Simulation summary

We ran rev-vdW-DF2 on an ordered monolayer of the phosphonic acid C6H7O3P (R-PO(OH)2 → RPO3* + H2, R = phenyl) on bare Mo(110) (3.58 molecules per nm², 1 per cell) (remark: not checked against measurements) and found that its reaction energy per molecule relative to the uncoated surface and gas-phase molecules (negative = favorable) is -3.65 eV, its ΔE<sub>rxn</sub> per unit area (vs uncoated surface + gas, negative if exothermic) is -13.0 eV/nm² and its work function of the surface without the monolayer is 4.84 eV.
When an ordered monolayer of the silanetriol C12H12O3Si (O-H* + R-Si(OH)3 → O-Si(OH)2R* + H2O, R = biphenyl-4-yl) on OH-terminated α-Al<sub>2</sub>O<sub>3</sub>(0001) with a bridging OH density of 15.3 nm⁻² (molecular coverage 3.41 nm⁻², 2 per periodic cell) is calculated with optB88-vdW on rev-vdW-DF2 geometries (remark: not checked against measurements; the silanes aren't cross-linked), the reaction energy per molecule relative to the uncoated surface and gas-phase molecules (negative = favorable) is -1.13 eV.
When an ordered monolayer of the thiol C6HF5S (R-SH → RS* + ½ H2, R = pentafluorophenyl) on pristine (111) facet of Cu (molecular coverage 3.64 nm⁻², 2 per periodic cell) is calculated with r²SCAN+rVV10 on rev-vdW-DF2 geometries (remark: not checked against measurements; without the metal adatoms that real thiolates bind), the reaction energy per molecule relative to the uncoated surface and gas-phase molecules (negative = favorable) is -1.67 eV.
We ran BEEF-vdW on rev-vdW-DF2 geometries on an ordered monolayer of the thiol C12H26S (R-SH → RS* + H*, R = dodecyl, H* on a surface anion) on bare monoclinic HfO2(-111) (4.58 molecules per nm², 2 per cell) (remark: not checked against measurements; protons moved, so the layer isn't quite the equation's product) and found that its reaction energy per molecule relative to the uncoated surface and gas-phase molecules (negative = favorable) is -1.28 eV.
We ran rev-vdW-DF2 on an ordered monolayer of the phosphonic acid C2H7O3P (R-PO(OH)2 → RPO3H* + ½ H2, R = ethyl) on bare Ru(0001) (4.54 molecules per nm², 2 per cell) (remark: not checked against measurements) and found that its reaction energy per molecule relative to the uncoated surface and gas-phase molecules (negative = favorable) is -2.21 eV, its ΔE<sub>rxn</sub> per unit area (vs uncoated surface + gas, negative if exothermic) is -10.0 eV/nm² and its work function of the surface without the monolayer is 5.33 eV.
When an ordered monolayer of the thiol C4H10S (R-SH → RS* + ½ H2, R = butyl) on pristine (110) facet of W (molecular coverage 4.72 nm⁻², 1 per periodic cell) is calculated with r²SCAN+rVV10 on rev-vdW-DF2 geometries (remark: not checked against measurements), the reaction energy per molecule relative to the uncoated surface and gas-phase molecules (negative = favorable) is -2.80 eV and the work function of the surface without the monolayer is 5.02 eV.
We ran r²SCAN+rVV10 on rev-vdW-DF2 geometries on an ordered monolayer of the phosphonic acid C11H23O3P (R-PO(OH)2 → RPO3H* + ½ H2, R = undec-10-enyl) on pristine (0001) facet of Co (molecular coverage 4.76 nm⁻², 1 per periodic cell) (remark: not checked against measurements) and found that its reaction energy per molecule relative to the uncoated surface and gas-phase molecules (negative = favorable) is -2.66 eV and its work function of the surface without the monolayer is 5.12 eV.
We ran optB88-vdW on rev-vdW-DF2 geometries on an ordered monolayer of the carboxylic acid C12H24O2 (R-COOH → RCOO* + H*, R = undecyl, H* on a surface anion) on (001) face of bare monoclinic WO<sub>3</sub> (molecular coverage 1.84 nm⁻², 1 per periodic cell) (remark: not checked against measurements; protons moved, so the layer isn't quite the equation's product) and found that its reaction energy per molecule relative to the uncoated surface and gas-phase molecules (negative = favorable) is -2.45 eV.